Crystal, Case, Method, Remark, Result
an isolated pair of neutral Cr and Nb atoms, "lowest electronic state found, relative to the separate atoms", scalar-relativistic CCSD(T), not checked against measurements, potential energy of interaction with the atoms 2 Å apart -2.011 eV
MoO2(HBr)(NH2)* dissociation to MoO2(NH2)* + HBr* on β-Mo2N(001) (Mo/N termination), -, RPBE//rev-vdW-DF2, this method puts whole depositions too far uphill, reaction energy for separately adsorbed reactants and products -0.06 eV
a-InGaZnO4 (cooling rate 270 K/ps), "In atom (bonded to 6 O; 2.55 Å from the defect) at interstitial H (charge -1; as a hydroxyl; nearest metals In at 2.5 Å, In at 2.5 Å, In at 2.8 Å, Zn at 2.8 Å and In at 3.0 Å)", HSE06 on r2SCAN geometries, "such values missed their lab check, which had only other elements; a learned potential made the glass; metals trap two of the electrons, and in HSE06 such forms are almost never as stable as charge +1", C_Q(¹¹⁵In) -195 MHz
"tetragonal (P42/nmc) phase of ZrO2 doped with Ca on 3.12% of cation sites, with 1.56% of the O sites vacant for charge compensation", "film constrained in plane to the (111) net of the polar phase, biaxially strained by 0%, own lowest-energy orientation, alloy modeled by one Zr31CaO63 SQS", HSE06 on r2SCAN+rVV10 geometries, not checked against measurements, calculated bandgap energy (counting any defect levels) 5.52 eV
H2 on clean Ru(0001), "undissociated, 0.99 molecules/nm²", vdW-DF2, "partly dissociated, with a bond stretched by over 18%; at best metastable, as a reacted form is lower in r2SCAN+rVV10", shortest bond from adsorbate H to surface Ru 1.86 Å
gas-phase dissociative ionization e⁻ + Ge(OH)(acac) → Ge(acac) + OH⁺ + 2 e⁻, acac: acetylacetonato, r2SCAN-D4//ωB97X-D3(BJ), not checked against measurements, thermodynamic threshold (T = 0 K) 17.30 eV
SiO2 on a 4H-SiC(1-100) substrate, C atom (bonded to 1 O at 1.53 Å and 3 Si at 1.89 to 1.92 Å; 2.2 Å from the defect's centre; 1.1 Å into the 4H-SiC from the interface) at interstitial H (charge +1; 0.5 Å into the amorphous SiO2 from the interface) in a stack, r2SCAN ΔSCF on HSE06 geometries, atoms' shifts narrowly missed their lab check; one small model of the interface, C 1s core-level shift relative to the same atom in the defect-free structure 1.17 eV
α-cristobalite SiO2(101) surface with 4.9 single silanol groups per nm², "band of the O-H stretch of weakly hydrogen-bonded OH bonded to Si (one mode per cell) at the reacting site after the step O-H* + Hf(OMe)4 → O-Hf(OMe)3* + MeOH, cell covering 1.6 square nanometres", PBEsol, such values missed their lab check in r2SCAN+rVV10; the product may have lower forms, harmonic vibrational frequency 3574 cm-1